{"compound": "Pb6O4(BO3)(NO3)", "space_group": "Pmmn", "method": "r2SCAN+rVV10", "in-plane me* [m_e]": 1.4, "electron effective mass for density of states calculations [m_e]": 2.0, "NC (300 K) [per cm³]": 7.3e+19, "E_CB2 − E_CB1 [eV]": 0.46, "hole eff. mass [m_e]": 3.3, "in-plane hole effective mass [m_e]": 2.6}
{"compound": "CrI3", "space_group": "C2/m", "method": "r2SCAN+U+rVV10", "in-plane me* [m_e]": 3.5, "electron effective mass for density of states calculations [m_e]": 2.6, "NC (300 K) [per cm³]": 1e+20, "energy separation to the next conduction band of the same spin [eV]": 0.02, "energy of the opposite-spin conduction band minimum above the CBM [eV]": 1.60, "hole eff. mass [m_e]": 1.4}
{"compound": "GeSbTe", "space_group": "Pnna", "method": "r2SCAN+rVV10", "in-plane me* [m_e]": 0.53, "electron effective mass for density of states calculations [m_e]": 0.61, "NC (300 K) [per cm³]": 1.2e+19, "E_CB2 − E_CB1 [eV]": 0.07, "hole eff. mass [m_e]": 0.77, "in-plane hole effective mass [m_e]": 0.97}
{"compound": "C₈H₂₂I₆N₂Pb", "space_group": "#14", "method": "r2SCAN+rVV10", "in-plane me* [m_e]": 0.32, "electron effective mass for density of states calculations [m_e]": 0.79, "NC (300 K) [per cm³]": 1.8e+19, "E_CB2 − E_CB1 [eV]": 0.32, "hole eff. mass [m_e]": 0.74, "in-plane hole effective mass [m_e]": 0.49}